The (110) surface of BaNdAlO4 (I4mm) was studied in r²SCAN, where its specific surface energy equals 1.12 J/m^2. Within r²SCAN, the (0 0 1) face of gasparite-(La) (LaAsO<sub>4</sub>) is found to have a specific surface energy of 0.65 J/m^2.